Computed values

We ran DFT-PBE on InGaAlP3 [P3m1] (remark: doubtful) and found that its mean high-frequency relative permittivity is 10.02 and its n_avg (long-wavelength limit, mean over directions) is 3.166.

We ran DFT-PBEsol on InAlPAs [R3m] ((0001) biaxial strain, ε∥ = +2%, ε⊥ = 0) and found that its calculated min. direct gap is 0.609 eV.

We ran optB88-vdW on scheelite-type AgTcO4 [I41/a] and found that its calculated min. direct gap is 1.687 eV.

When CoPdNi2 [C2/m] (+2% strain applied along the [100] axis) is calculated with PET-OMat-S (machine-learned potential), the elastic strain energy is 3.621 meV per atom and the uniaxial stress (tension positive) is 4.761 GPa.

We ran rigid-ion Morse (force field) on AlSc3O6 [R3] (-3% strain applied along the [0001] axis) and found that its elastic strain energy is 7.647 meV per atom and its uniaxial stress (tension positive) is -7.390 GPa.

We ran r²SCAN+rVV10 on Ge3SiC2 [P3m1] (pressurized to 0.5 GPa) and found that its relative change in volume ΔV/V0 is -0.753 %.

When In2PAs [P-4m2] ((001) biaxial strain, ε = +2.4%) is calculated with DFT-PBEsol, the elastic strain energy is 7.112 meV per atom and the half-trace of the in-plane stress tensor (compression negative) is 1.756 GPa.

We ran DFT-PBEsol on Pb2ZrNbO6 [P4/mmm] (+1.2% shear strain between [110] and [001]) (remark: doubtful: the cells may differ in a second way, such as a distortion that only some of them made, so their differences needn't come from the stated change) and found that its average distance from each atom to its closest neighbor is 2.145 Å, its min. Pb–1NN distance is 2.613 Å and its maximum distance from Pb to its first-shell neighbors is 3.173 Å.